When neutral Cu(Ga) (site 1 of 2) in monoclinic Cu₄InGa₃O₈ (C2/m, #12) (32-atom cell) is calculated with r²SCAN+D4 (remark: doubtful), the total magnetization of the cell is 1.996 Bohr magnetons.
We ran DFT (LDA) on a (110)-oriented surface of monoclinic FeNiP₄ (P2/m, #10) (5.0 Å film) (remark: doubtful) and found that its workfunction is 4.90 eV.
We ran DFT (PBEsol) on ZrCuSiP (P4/nmm) and found that its average DOS within approximately ±0.2 eV of the Fermi level is 0.166 states/eV per atom.
When monoclinic HfZr₃Se₄S₄ (C2, #5) is calculated with DFT (PBE) (remark: doubtful: it includes the strain energy of another functional's geometry), the energy relative to the composition-weighted average of HfZr₃S₈ and HfZr₃Se₈ in their C222 forms is 16.30 meV atom⁻¹.
When tetragonal ordered Mg₀.₅Zn₀.₅O (P4/mmm, #123) (under -0.75% of biaxial strain in the (001) plane) is calculated with optB88-vdW, the calculated width of the largest electronic gap close to EF is 1.762 eV and the calculated energy gap between occupied and unoccupied states is 1.762 eV. Measurements on Mg0.5Zn0.5O (alloy) find a band gap of 4.5 eV (film, metastable solid solution).
We ran PBE+D3(BJ) on a neutral Ga-on-Te antisite (site 2 of 2) in InGa3Te2S2 (P3m1) (32-atom cell) (remark: doubtful: the moment doesn't fit the electron count, so bands are partly filled on this k-mesh) and found that its total magnetization of the cell is 0.557 Bohr magnetons and its largest local spin magnetic moment μ_spin is 0.104 Bohr magnetons.
We ran DFT (LDA) on Sb4S3Te3 (Cm) (remark: doubtful: it includes the strain energy of another functional's geometry) and found that its E_form is 0.01 eV per atom.
We ran DFT (PBE) on a (111)-oriented surface of cubic CoCu₂ (Fm3̄m, #225) (9.6 Å film) (remark: doubtful: the cells may differ in a second way, such as a distortion that only some of them made, so their differences needn't come from the stated change) and found that its average DOS within approximately ±0.2 eV of the Fermi level is 1.317 states/eV per atom, its spin polarisation near the Fermi level is -72.77 % and its largest local spin magnetic moment μ_spin is 1.846 Bohr magnetons.
We ran DFT (PBE) on B20 CoSi and found that its atomic volume is 10.9 Å^3/atom.
When monoclinic Hg₃ZnCdSeTe₄ (Cm, #8) is calculated with DFT (PBE), the E_form is -0.29 eV per atom.
We ran DFT (PBEsol) on orthorhombic BaO₂ (Immm, #71) (under -1.6% of biaxial strain in the (100) plane) and found that its unit cell dimension a is 3.713 Å, its cell length b is 3.823 Å and its cell length c is 6.644 Å.
We ran SCAN on a sheet of BiSb3Se3Te3 (Cm) (1 layer) and found that its calculated bandgap energy is 0.65 eV.
We ran DFT (r2SCAN) on a neutral In vacancy (next to 6 Au, 1 Hf, 2 In and 3 Zr) in HfZr3Au6In6 (Fmm2) (32-atom cell) and found that its average DOS within approximately ±0.4 eV of the Fermi level is 0.637 states/eV per atom.
We ran DFT (LDA) on rhombohedral Ga₃Al₂P₃As₂ (R3m, #160) (remark: without LO-TO splitting) and found that its top zone-centre optical mode is 450 cm⁻¹.
We ran DFT (PBEsol) on a (110)-oriented surface of orthorhombic Ti₂CuAl (Pmmm, #47) (4.6 Å film) and found that its γ_surf is 1.91 J/m2.
We ran DFT (PBEsol) on a (010)-oriented slab of Ga₃Sn (about 8 Å thick (on the ordered crystal's own axes)) and found that its workfunction is 4.33 eV.